DFT results

- clean (100) surface of tungsten, one impact of a neutral 25 eV He atom, normal incidence, impact parameters 0.93 Å to top-layer W and 1.44 Å to W at depth 1.5 Å, slab at 0 K, depth measured from the topmost host atom, positive inward: r2SCAN molecular dynamics (remark: one trajectory, not a mean) slab kinetic energy at 0.4 fs 0.00 eV, slab kinetic energy at 2.2 fs 0.00 eV, slab kinetic energy at 4.1 fs 0.00 eV, slab kinetic energy at 6 fs 0.00 eV, slab kinetic energy at 8 fs 0.03 eV, slab kinetic energy at 10.4 fs 0.34 eV